First-principles data

TaNi<sub>2</sub>B<sub>2</sub> (#139) | DFT-HSE06 (remark: doubtful: it includes the strain energy of another functional's geometry) | formation energy: -0.5 eV/atom
Mn3Pb (P63/mmc) | DFT-r2SCAN (remark: doubtful) | B<sub>0</sub>: 62 GPa
ZrHfCN (#119) | WC | V/N: 12 Å^3/atom
InGeSb<sub>2</sub> (#166) | DFT-HSE06 | minimum optical phonon frequency ω<sub>min</sub> at the Γ point (imaginary modes negative): 80.28 cm^-1
Ba<sub>2</sub>CuO<sub>3</sub> (#71), -1% strain applied along the [001] axis | DFT-PBEsol (remark: without LO-TO splitting) | highest optical phonon frequency at Γ: 489 cm^-1
AgCuAl<sub>2</sub>S<sub>2</sub>Te<sub>2</sub> (#5) | optPBE-vdW | computed minimum direct band gap: 0.946 eV
phosphorus trichloride (PCl<sub>3</sub>) (#173) | PET-MAD-S 1.6+D3(BJ) (machine-learned potential) | B<sub>0</sub>: 7 GPa
VInSbF<sub>6</sub> (#143), biaxial ε<sub>∥</sub> = -1%, (0001) plane | PBEsol+U+SOC | highest spin moment of any atom: 2.721 μB | maximum absolute local orbital moment: 0.046 μB